First-principles data

According to optB88-vdW//r²SCAN+rVV10, bis(acetylacetonato)dioxomolybdenum adsorbed on a full inhibitor layer of aniline (bound by aniline → C6H6N* + ½ H2; 2.7 per nm²) on clean W(110) (lateral cell area: 1.48 nm²) (remark: not checked against measurements) has a molecular adsorption energy (negative if bound) of -2.66 eV.

According to rev-vdW-DF2//r²SCAN+rVV10, tetrakis(tert-butoxo)hafnium adsorbed on TiN(111) ending in a complete oxygen layer at the would-be nitrogen sites, with every third O atom bonded to H (lateral cell area: 1.62 nm²) (remark: not checked against measurements; a lower, reacted state exists) has a molecular adsorption energy (negative if bound) of -1.28 eV.

According to ωB97M-V//r²SCAN+rVV10, RuO4 adsorbed on Cl-terminated α-cristobalite SiO2(101) (4.9 Cl/nm²) (lateral cell area: 1.63 nm²) (remark: not checked against measurements) has a molecular adsorption energy (negative if bound) of -0.39 eV.

At the HSE06-D3(BJ)//r²SCAN+rVV10 level, H2 adsorbed on hydroxylated monoclinic ZrO2(-111), with 4.5 bridging OH per nm², carrying the product of O-H* + MoO2(acac)2 → O-MoO2(acac)* + Hacac (1.33 nm² cell) (remark: not checked against measurements) shows a molecular adsorption energy (negative if bound) of -0.19 eV.

According to r²SCAN+rVV10, bis(ethylcyclopentadienyl)ruthenium adsorbed on a full inhibitor layer of 1,2-ethanedithiol (bound by ethanedithiol + NH2* → C2H5S2* + NH3; 3.4 per nm²), less one molecule per cell, on amorphous Si3N4 with 4.3 NH2 and 4.3 NH per nm² (1.16 nm² cell) (remark: not checked against measurements; one patch of a glass that a learned potential made; the reference layer relaxed to a lower form; the slab has a lower form) has a molecular adsorption energy (negative if bound) of -0.83 eV.

At the r²SCAN+rVV10 level, Mo(CO)6 adsorbed on a full inhibitor layer of hexanethiol (bound by HexSH → C6H13S* + ½ H2; 5.9 per nm²) on clean Mo(110) (lateral cell area: 1.54 nm²) (remark: not checked against measurements) shows a molecular adsorption energy (negative if bound) of -0.38 eV.

According to rev-vdW-DF2//r²SCAN+rVV10, MoCl5 adsorbed on a full inhibitor layer of aniline (bound by aniline → C6H6N* + H*; 3.6 per nm²), less one molecule per cell, on clean CoSi2(111) terminated by a Si-Co-Si trilayer (lateral cell area: 1.10 nm²) (remark: not checked against measurements; includes a rearrangement of the surface) has a molecular adsorption energy (negative if bound) of -1.80 eV.

According to HSE06-D3(BJ)//r²SCAN+rVV10, H2 adsorbed on amorphous Al2O3 with 7.2 OH per nm², carrying the product of O-H* + Ru(acac)2(CO)2 → O-Ru(acac)(CO)2* + Hacac (lateral cell area: 2.22 nm²) (remark: not checked against measurements; one patch of a glass that a learned potential made; the slab has a lower form) has a molecular adsorption energy (negative if bound) of -0.71 eV.